First-principles data

Q: What does ωB97M-V//r2SCAN+rVV10 with a CCSD(T) cluster correction give for the reaction BH3(g) → BH2* + H* (dissociative adsorption; BH2 goes to the Ge atom and H to the Si atom) at the two atoms of one dimer (bare Si and bare Ge) on hydrogen-passivated (2×1) reconstruction of the silicon (001) surface, outside the reaction site (2.36 nm² slab cell) (remark: not checked against measurements; other bonds change too)?
A: The product energy referenced to the separated reactants is -2.03 eV.

Q: What does ωB97M-V//ωB97X-D3(BJ) give for the reaction SiF(OSiH3)⁺(g) → Si(OSiH3)⁺(g) + F(g) (remark: not checked against measurements)?
A: The reaction energy for dissociation at 0 K is 3.13 eV.

Task: estimate the ωB97M-V//ωB97X-D3(BJ) result for the gas-phase EI fragmentation pathway InClBr + e⁻ → InBr + Cl⁺ + 2e⁻ (remark: not checked against measurements).
Answer: thermochemical threshold at 0 K 14.92 eV

Task: estimate the r²SCAN result for Ru self-diffusion along the coincidence interface of Ru(0001) with β-Si3N4(0001) (matched at 25:3 surface cells, rotated by 30°, Si3N4 strained by 2.6% and 2.6%) (remark: this method missed its lab check; an idealized interface).
Answer: vacancy formation energy Ev^f (Ru) 1.06 eV and energy of formation of a Ru self-interstitial 1.77 eV

Task: estimate the r2SCAN-D4//ωB97X-D3(BJ) result for the gas-phase ion-pair formation e⁻ + InH2(PH3) → InH2⁻ + PH3⁺ + e⁻ (remark: not checked against measurements).
Answer: thermochemical threshold at 0 K 8.76 eV

Q: What does PBEsol ΔSCF on r2SCAN+rVV10 geometries give for an N atom (bonded to 2 C and Zr; N-C 1.43 Å, N-Zr 2.08 Å) of intact adsorbed Zr(NMe2)4 on bare RuAl(110) (coverage 1.00 per nm²) (remark: its lab check passed, but had no case like this)?
A: The Fermi-referenced N 1s XPS binding energy calibrated to a single measured peak is 398.21 eV.

Task: estimate the HSE06-D3(BJ)//r2SCAN+rVV10 result for the reaction AsH3(g) → AsH2* + H* (dissociative adsorption) at the two atoms of one dimer (bare Si and bare Si) on clean Si0.75Ge0.25(001)-2×1, strained to the lattice of Si (−1.0%) (2.36 nm² cell) (remark: not checked against measurements; one random arrangement of the alloy).
Answer: adsorption energy of the reactant before it reacts (negative values mean binding) -1.19 eV and product energy referenced to the separated reactants -2.52 eV

Q: What does HSE06 ΔSCF on r2SCAN+rVV10 geometries give for a Br atom (no bond to the surface; accepting 3 H bonds from N) of reacted HBr (split into Br (with no bond to the surface) and H (on N)) on AlN(0001) with 75% NH2 and 25% NH3 on the top-layer Al sites (coverage 1.00 × 10¹⁴ cm⁻²) (remark: its lab check passed, but had no case like this; the slab has an unscreened polarization field; the slab's own field lowers the top's lines by roughly 0.55 eV against the substrate's; other products may be lower)?
A: The binding energy Eb of the bromine 3d5/2 level with respect to the vacuum level of the surface without adsorbates (calibrated to one measured line) is 71.11 eV.

Task: estimate the PBE0-D4//rev-vdW-DF2 result for solid In(hfac)(Me)2 (molecular crystal, I41/a, Z = 8 (primitive cell), ordered model of the disordered structure) (remark: the same calculation in rev-vdW-DF2 missed its lab check on differences between like compounds; the volume may be wrong, to judge by measurements; a free molecule has an imaginary mode).
Answer: electronic sublimation energy (no vibrational corrections) 79.1 kJ/mol, ΔH_sub(298 K) 72.8 kJ/mol and D4 dispersion correction to the static sublimation energy 82.0 kJ/mol

Q: What does r2SCAN+rVV10 give for the reaction HCl(g) → HCl(surface, split or whole) on hydroxylated wurtzite ZnO(0001) with 5.6 bridging OH per nm², plus 5.5 HCl per nm² adsorbed on it (lateral cell area of 1.08 nm²) (remark: not checked against measurements; a rebuilt layer, which a real surface needn't reach; the polar slab has an unscreened field)?
A: The average reaction energy from zero to this coverage is -2.04 eV and the average ΔE of reaction over the coverage range from 3.7 per nm² to the present coverage is -1.69 eV.

Q: What does GGA-PBEsol give for Mo solute at the Σ9(221)[1-10] STGB in fcc Cu (1 solute atom per 0.77 nm²) (remark: the same calculation in r2SCAN missed its lab check)?
A: The energy change on moving the solute from a substitutional site in bulk Cu to the most stable segregation site is -0.20 eV.

Q: What does r2SCAN ΔSCF give for an O atom (of a hydroxyl; neighbours Zn at 2.08 Å (which has 4 O), In at 2.22 Å (6 O), In at 2.25 Å (6 O); H at 0.971 Å; 0.97 Å from the defect) at interstitial H (charge +1; as a hydroxyl; nearest metals In at 2.7 Å, Zn at 2.8 Å, In at 2.8 Å, In at 3.1 Å and In at 3.1 Å) in amorphous InGaZnO4 (cooled at 270 K/ps) (remark: a learned potential made the glass; includes a lasting rearrangement of the glass; without the cell's charged background, about 0.2 eV higher per unit of positive charge)?
A: The EB(O 1s) − ⟨EB(O 1s, defect-free film)⟩ is 1.48 eV.